First-principles data

According to HSE06-D3(BJ)//r²SCAN+rVV10, the reaction O-H* + Sn(NMe2)4 → O-Sn(NMe2)3* + HNMe2 (first ligand exchange) on hydroxylated β-Ga2O3(010), with 5.8 terminal OH and 5.8 bridging OH per nm² (calculated in a cell of 1.37 square nanometers) has a calculated gap of the thin slab with its surface states (before the step) of 4.62 eV, a highest occupied level of the slab (before the step, relative to vacuum) of -7.79 eV, a lowest unoccupied level of the slab (before the step, relative to vacuum) of -3.17 eV, a calculated gap of the thin slab with its surface states (at the transition state) of 2.44 eV, a calculated gap of the thin slab with its surface states (after the step, with any gaseous product gone) of 2.89 eV and a highest occupied level of the slab (after the step, with any gaseous product gone, relative to vacuum) of -5.66 eV.

At the HSE06-D3(BJ)//r²SCAN+rVV10 level, the etch step (*O)2SiF2 + Cl2(g) → (*O)SiClF2 + *OCl (Cl2 breaking the Si-O back bond; once the site has reacted with 1 HF) on α-quartz SiO2(10-10) with 7.6 vicinal silanols per nm² (1.31 nm² cell) shows a calculated gap of the thin slab with its surface states (before the step) of 7.31 eV, a highest occupied level of the slab (before the step, relative to vacuum) of -9.23 eV, a lowest unoccupied level of the slab (before the step, relative to vacuum) of -1.92 eV, a calculated gap of the thin slab with its surface states (at the transition state) of 4.61 eV and a calculated gap of the thin slab with its surface states (with the products adsorbed) of 5.66 eV.

At the r²SCAN+rVV10 level, the etch step *AlCl + HCl(g) → *AlCl-Cl + H (on 1 N), where Cl is shared with Al (HCl splitting its H-Cl bond; once the site has reacted with 1 HCl) on unpassivated AlN(10-10) surface (computational cell spanning 0.93 nm² in the surface plane) (remark: the molecule first splits at other atoms; the saddle covers only a later part of the step) shows a calculated gap of the thin slab with its surface states (at the transition state) of 2.72 eV.

At the HSE06-D3(BJ)//r²SCAN+rVV10 level, the etch step F2(g) → F (on the site's neighbour Si) + F (on the site's own Si), with the surface's Si-Si (the named bond) parted (the first reaction of F2 near the Si-Si chain bond of (*Si)(*SiH)2SiH) on hydrogen-terminated silicon (110) with one Si-H bond per top-layer atom (computational cell spanning 1.25 nm² in the surface plane) (remark: its k-points omit Γ, so the gap may be too wide) shows a calculated gap of the thin slab with its surface states (before the step) of 2.51 eV, a highest occupied level of the slab (before the step, relative to vacuum) of -5.54 eV, a lowest unoccupied level of the slab (before the step, relative to vacuum) of -3.03 eV and a calculated gap of the thin slab with its surface states (with the products adsorbed) of 2.48 eV.

At the HSE06-D3(BJ)//r²SCAN+rVV10 level, the reaction NH2* + aniline → NHPh* + NH3 (surface group's replacement) on β-Si3N4(0001) functionalized with 6.0 NH2 and 6.0 NH per square nanometer (calculated in a cell of 1.50 square nanometers) shows a calculated gap of the thin slab with its surface states (before the step) of 4.14 eV, a highest occupied level of the slab (before the step, relative to vacuum) of -4.87 eV, a lowest unoccupied level of the slab (before the step, relative to vacuum) of -0.73 eV, a calculated gap of the thin slab with its surface states (after the step, with any gaseous product gone) of 4.25 eV, a highest occupied level of the slab (after the step, with any gaseous product gone, relative to vacuum) of -5.12 eV and a lowest unoccupied level of the slab (after the step, with any gaseous product gone, relative to vacuum) of -0.87 eV.

According to HSE06-D3(BJ)//r²SCAN+rVV10, the reaction BCl* → B* + Cl* (decomposition of an adsorbed fragment; the group's Cl moves to a surface Ge atom that is two bonds from its site) bridging the two atoms of one dimer (Ge and Ge) on otherwise adsorbate-free Si(001)(2×1) whose topmost atomic layer is Ge (calculated in a cell of 2.36 square nanometers) (remark: its k-points omit Γ, so the gap may be too wide; the reference surface isn't in its lowest form) has a calculated gap of the thin slab with its surface states (before the step) of 1.06 eV, a highest occupied level of the slab (before the step, relative to vacuum) of -5.26 eV, a lowest unoccupied level of the slab (before the step, relative to vacuum) of -4.21 eV and a calculated gap of the thin slab with its surface states (at the transition state) of 1.27 eV.